* Ga2O3 in the amorphous state, Ga atom (with a share of the trapped electrons; neighbours O at 1.87, 1.87 and 1.92 Å; nearest metal Ga at 2.33 Å; 2.49 Å from the defect) at interstitial H (charge -1; as a hydroxyl; nearest metals Ga at 2.5 Å, Ga at 2.5 Å, Ga at 2.8 Å, Ga at 2.9 Å and Ga at 3.1 Å): DFT (r2SCAN) (remark: such values missed their lab check; a learned potential made the glass; metals trap two of the electrons) C_Q (e²qQ/h) of ⁷¹Ga -24.0 MHz, electric-field-gradient (EFG) asymmetry η 0.38
* pristine GaN(10-10), C atom (bonded to 3 H and Pt; C-Pt 2.07 Å) of intact adsorbed Pt(MeCp)Me3, at a coverage of 1.01/nm²: HSE06 ΔSCF on r2SCAN+rVV10 geometries (remark: its lab check passed, but had no case like this; partly dissociated, with a bond stretched by over 18%; at best metastable, as a reacted form is lower) E_B(C 1s) (adsorbate-free surface E_vac = 0, calibrated to one experimental line) 289.38 eV
* ordered Hf0.5Zr0.5O2 (Pc), Ta–La defect pair (Ta_{Hf}–La_{Zr}), polar orthorhombic phase, Hf and Zr in alternate (001) planes, charge +1, spin 1/2, about C1 symmetry, nucleus: La with 8 O at 2.29 to 2.88 Å, part of the defect, 2.32 Å from the atom with the most spin: hybrid DFT (HSE06) (remark: a lower, rearranged state exists) Voronoi spin population of the atom 0.031 electrons, PAW-sphere s spin population of the atom 0.004 electrons, N_p↑ − N_p↓ in the atom's PAW sphere 0.018 electrons, atomic d spin population ρ_d (PAW sphere) 0.008 electrons, f component of the site's PAW-sphere spin magnetisation 0.004 electrons
* monoclinic ZrO2 (P2_1/c), substitutional Ni impurity at the Zr site, charge 0, spin 1, about C1 symmetry, nucleus: Zr with 7 O at 2.05 to 2.28 Å, 3.87 Å from the atom with the most spin: hybrid DFT (HSE06) (remark: not checked against measurements; a lower, rearranged state exists) ⁹¹Zr nuclear quadrupole coupling constant (NQCC) -35.0 MHz, EFG asymmetry (V_xx − V_yy)/V_zz 0.35
* Si, Sb–As defect pair (Sb_{Si}–As_{Si}), spin-polarized, total moment 0 μB at charge state +2 and 1 μB at charge state +1: DD-r2SCAN (remark: the pair isn't bound at some charges; such barriers missed their lab check, and real ones can be far lower) Marcus activation energy for electron capture by the defect in charge state +2 0.37 eV, classical activation energy for hole capture at charge +1, from the CC diagram 0.55 eV, E_b (Marcus), hole capture, q = +1 1.18 eV
* a-GaZnO (Ga:Zn = 1:5), O atom (bonded to 4 Zn; 3.04 Å from the defect) at interstitial H (charge -1; as H on metal; nearest metals Zn at 1.7 Å, Zn at 1.7 Å, Zn at 2.2 Å, Zn at 2.8 Å and Zn at 3.4 Å): LAK on r2SCAN geometries (remark: such values missed their lab check; a learned potential made the glass; usually not the lowest form at this charge) ¹⁷O C_Q 2.08 MHz
* rutile TiO2, substitutional Mo impurity at the Ti site, spin-polarized, total moment 0 μB at charge state +2 and 1 μB at charge state +1: HISS (remark: depends on the cell's size; such values missed their lab check) Franck–Condon energy E_FC in final charge state +2, from the ground-state geometry of initial charge state +1 1.16 eV, S (q = +2, from the q = +1 geometry) 27, effective phonon energy ħΩ in charge state +2, along the +2/+1 configuration coordinate 37 meV, Franck–Condon energy E_FC in final charge state +1, from the ground-state geometry of initial charge state +2 1.22 eV, S (q = +1, from the q = +2 geometry) 34, effective phonon energy ħΩ in charge state +1, along the +2/+1 configuration coordinate 31 meV
* a-GaZnO (Ga:Zn = 1:1), O atom (neighbours Ga at 1.86 Å (which has 4 O), Ga at 1.94 Å (3 O), Zn at 1.94 Å (4 O); 3.08 Å from the defect) at an O vacancy (charge 0; the missing O was bonded to 1 Ga and 2 Zn; nearest metals Ga at 1.4 Å, Zn at 1.6 Å, Zn at 2.2 Å, Ga at 3.1 Å and Ga at 3.5 Å), 1 eV broadening, energies calibrated against the measured ZnO peak: r2SCAN with a full core hole (remark: such values missed their lab check; a learned potential made the glass) leading-edge position of the O K-edge XAS at σ_abs = 0.25 Mb 532.20 eV, E_centroid (O K-edge XAS, 528–548 eV) 538.53 eV, position of the 1st of 2 absorption peaks at the O K edge 534.2 eV, hν at the 2nd of 2 O K-edge absorption maxima 536.3 eV
* amorphous AlN, reaction Al-N + H2S → Al-SH + H-N of one molecule with one Al-N bond, at one 1.81 Å bond picked for a low transition state and for a low product, with the attacked Al bonded to 4 N, and the leaving N to 4 Al at angles of 86°, 109° and 126° to the bond, before the molecule comes: r2SCAN+rVV10 (remark: a learned potential made the glass) Bader charge on the attacked Al atom 2.39 e, net Bader charge on the departing N -2.38 e
* amorphous SiO2 slab terminated with OH at an areal density of 4.1 nm⁻², etch step (*O)3SiF + HCl(g) + NH3(g) → (*O)2SiClF + *OH + NH3(g) (HCl breaking the Si-O back bond, with NH3 as the proton's relay), Si site, starting coordination 1 F (1.58 Å) + 3 O (1.60, 1.61, 1.63 Å), rupture of the 1.63 Å bond, lateral cell area 1.45 nm²: HSE06-D3(BJ)//r2SCAN+rVV10 with a ωB97M-V cluster correction (remark: not checked against measurements; a proton is already shared or passed in the adsorbed state; one patch of a glass that a learned potential made; one site of one small amorphous model; the reference surface relaxed to a lower form; the surface is metastable, as it has a lower form) E_coads (both molecules before reaction, negative when bound) -1.55 eV
* HCOOH* → HCOO* + H* on Mo(321) already carrying 10.8 × 10¹⁴ F adatoms/cm², supercell area of 1.11 nm²: harmonic transition-state theory on rev-vdW-DF2 (remark: this method missed its lab check on clean surfaces' barriers; any barrier to entering the layer is left out) log10 of the unblocked reaction probability per gas-surface encounter at 300 °C (no blocking by the layer) -3.5
* gas-phase ion-pair formation e⁻ + ScCp2(SiH3) → ScCp(SiH3)⁺ + Cp⁻ + e⁻: r2SCAN-D4//ωB97X-D3(BJ) (remark: not checked against measurements) E_th (thermochemical, 0 K) 8.63 eV
* ordered Mg0.5Zn0.5O (Pmc2_1), substitutional B impurity at the O site, ordered alloy, Wyckoff position 2a, neighbors: 2 Mg + 2 Zn, mean distance 1.98 Å: DD-RSH-CAM (remark: the host's gap may be too wide) (+3/+1) level relative to the valence band maximum 4.17 eV, (+3/+1) level's depth below the conduction band minimum 1.56 eV, (+1/−1) level relative to the valence band maximum 5.58 eV, (+1/−1) level's depth below the conduction band minimum 0.15 eV
* Rh(100) with adsorbed cyclo-CH2CH2CH2CH2CH2CH2CH2CH2: detailed balance with unit sticking on rev-vdW-DF2 (remark: this method missed its lab check on binding energies) log10(k_d/s⁻¹) for desorption at 200 °C 7.1, log10(k_d/s⁻¹) for desorption at 300 °C 8.7, log10(k_d/s⁻¹) for desorption at 400 °C 9.8
* Si dangling bond (backed by three O) with added Cl near the interface of SiO2 on Si0.5Ge0.5(001) strained to Si, d_int = 3.2 Å (in a-SiO2, from interface #2): DFT (r2SCAN) (remark: one site in one model; shallow levels aren't counted; a lower structure may be missing) charge state stable throughout the band gap of Si0.5Ge0.5 0.00 e
* CdTe, interstitial O, lowest-energy structure on the migration pathway: DFT (PBEsol) (remark: a rival form or path lies close; not checked against measurements) V_rel (q = 0) 13.8 Å³